Simulation summary

When MoNbSe4 (No. 8) (uniaxially strained by +1.5% along [100]) is calculated with r2SCAN+D3(BJ), the volume is 21.2 Å³ per atom.
We ran HSE on AlGa2GdO6 (No. 146) (lattice parameters set to InGa2AlO6 values) and found that its largest spin moment on one atom is 6.840 μB.
When ZrHfSi2O8 (No. 38) is calculated with r²SCAN, the formation energy is -2.90 eV per atom.
When CoCrBr4 (No. 65) is calculated with RPBE, the density of states within about 0.2 eV of the Fermi level is 0.781 states/eV per atom, the spin polarisation near the Fermi level is 8.50 % and the largest spin moment on one atom is 3.701 μB.
When Sc2InN3 (I4/mmm) (+1.5% uniaxial strain along [110], other dimensions held) is calculated with r²SCAN, the mean distance to the nearest neighbour is 2.237 Å, the shortest distance from Sc to its first shell of neighbours is 2.216 Å and the longest distance from Sc to its first shell of neighbours is 2.313 Å.
We ran GGA-PBE on CrTaBe4 (No. 194) and found that its volume is 10.2 Å³ per atom.
We ran GGA-PBEsol on LiAu2PbSn2 (R3m) and found that its formation energy is -0.26 eV per atom.
We ran RPBE on B2 AlCo and found that its volume is 11.9 Å³ per atom.
We ran GGA-PBE on Al3CuCoRu (No. 38) (uniaxially strained by +2.4% along [100]) and found that its volume is 13.0 Å³ per atom.
We ran SevenNet-0+D3(BJ) (machine-learned potential) on BC2N (No. 25) and found that its lowest optical phonon at the zone centre (negative if imaginary) is 613.7 cm⁻¹.
We ran PET-MAD-S 1.6 (machine-learned potential) on InAlPSb (P3m1) and found that its formation energy is -0.33 eV per atom.
We ran GGA-PBEsol on beta-GaN (+2.4% equibiaxial strain in (110)) and found that its energy relative to the unstrained cell is 15.90 meV/atom and its mean in-plane stress, positive in tension is 9.201 GPa.
When Si5C4Ge (No. 160) (at a pressure of 8 GPa) is calculated with GFN1-xTB (tight binding), the volume is 12.8 Å³ per atom.
We ran PET-MAD-S 1.6 (machine-learned potential) on CaF2-type NiSi2 (uniaxially strained by +3% along [001]) (remark: without LO-TO splitting) and found that its highest zone-center phonon frequency is 342 cm⁻¹.
We ran WC on SnZnY (No. 46) (remark: doubtful: it includes the strain energy of another functional's geometry) and found that its formation energy is -0.54 eV per atom.
When a 2D sheet of GeBiSbSe4 is calculated with HSE06@PBE, the calculated band gap is 1.17 eV.
When AlGaCu2O4 (No. 164) is calculated with r2SCAN+D4 (remark: doubtful), the hole mass (harmonic mean over directions) is 3.247 m_e.
When Ir5V3C2 (No. 127) is calculated with GGA-PBE, the volume is 12.7 Å³ per atom.
When InSc3N4 (No. 47) is calculated with r²SCAN, the calculated smallest direct gap is 1.127 eV.
When CuNiCo (No. 156) is calculated with r²SCAN, the net magnetic moment is 0.86 μB per atom.
We ran GFN1-xTB (tight binding) on B3N2P (No. 187) (remark: doubtful: it relaxed to a cell whose proportions differ from the given one's by over 8%) and found that its mean electron effective mass is 0.33 electron masses.
We ran PBE0@PBE on In2AlP2As (Imm2) and found that its calculated band gap is 2.42 eV.
When SnPbO2 (No. 99) (+2.4% equibiaxial strain in (001)) is calculated with HSE06@PBE, the calculated smallest direct gap is 2.436 eV.
When Co2Th (No. 191) is calculated with r2SCAN+rVV10, the calculated band gap is 0.00 eV.
When hexagonal BN is calculated with DFT-LDA, the calculated band gap is 3.36 eV. As measured, it has a band gap of 6.4 eV (hexagonal, approximate).
We ran PET-OMAD-S (machine-learned potential) on Cu10YK (No. 191) and found that its lowest optical phonon at the zone centre (negative if imaginary) is 78.78 cm⁻¹.
When Pd2PtFe9 (No. 123) (+1% equibiaxial strain in (001)) is calculated with rev-vdW-DF2, the net magnetic moment is 2.09 μB per atom.
We ran PBE+D3(BJ) on Se3As2S11 (P-1) (+1.6% uniaxial strain along [001]) (remark: doubtful) and found that its hole mass (harmonic mean over directions) is 1.413 m_e.
When Al2PAs (No. 160) is calculated with RPBE, the calculated smallest direct gap is 2.086 eV.
When MoW3O12 (No. 65) ([001]–[100] shear strain: +2.25%) is calculated with DFT-LDA, the calculated band gap is 0.18 eV.
We ran GLLB-SC on α-PbF2 (Pnma) (+3.6% biaxial strain in the (001) plane) and found that its mean electron effective mass is 0.78 electron masses.
When NiPtCoMn (No. 47) (+3% equibiaxial strain in (001)) is calculated with GGA-PBEsol (remark: doubtful), the net magnetic moment is 1.42 μB per atom.